Compound; Symmetry; Case; Functional; Remark; Result
amorphous organosilicate dielectric (SiCOH) with a CH₂ bridge fraction of 0.25 (model composition Si₃₂C₁₆O₄₈H₃₂); -; reaction Si-C + H2 → Si-H + H-C of one molecule with one Si-C bond, at one 1.87 Å bond picked for a low product, with the attacked Si bonded to 2 O and 2 C, and the leaving C to 2 H and 2 Si at angles of 107°, 111° and 116° to the bond, before the molecule comes; r2SCAN+rVV10; the glass is a bond-switching model; "Bader charge on the attacked Si atom 3.03 e; Bader charge of the leaving carbon -1.46 e"
Al₃Lu; Pm3̄m; Al-on-Lu antisite; PBEsol + dilute-defect thermodynamics; not checked against measurements; low-T effective defect formation energy, E_f^eff, for the on-stoichiometry crystal 1.59 eV